## triclinic ordered Ge0.5SiSn0.5PbC2 [P1, No. 1]
PET-MAD-S 1.6 (machine-learned potential) results
atomic volume: 16.3 A^3/atom

## Cu2CdTiS4 [I-42m]
DD-RSH-CAM+SOC results
theoretical band gap: 2.20 eV

## RbY2TlSe4 [P-6m2]
PBEsol+SOC results
theoretical minimum direct band gap: 2.316 eV

## tetragonal Ba2RuAgC [P4/mmm, No. 123]
PBEsol+DMFT results
long-time d-shell moment in the paramagnet (maximum over sites): 0.191 μ_B
largest instantaneous d-shell magnetic moment: 1.428 μ_B
quasi-particle mass in units of the bare band mass: 1.124

## Na2TeO4 [I4/mmm]
TASK results
theoretical minimum direct band gap: 3.331 eV

## tetragonal SrAgBi [I4_1md, No. 109], 4 GPa
MACE-MPA-0 (machine-learned potential) results
lowest optical-branch frequency at the BZ center (negative for an imaginary mode): 30.74 cm^-1

## monoclinic VAu5 [P2/m, No. 10], (001)-plane biaxial strain: +1.5%
HSEsol results
density of states within about 0.4 eV of the Fermi energy: 0.275 states/eV per atom
maximum atom-resolved spin moment: 2.639 μ_B
energy relative to the unstrained structure: 2.984 meV/atom
mean in-plane stress (negative in compression): 1.928 GPa

## rhombohedral Ga4Al3As7 [R3m, No. 160]
HISS results
atomic volume: 22.5 A^3/atom